Computed values

Formula  Space group  Method  B0 [GPa]
Ru3NbTaCa  No. 139  DFT (PBEsol)  152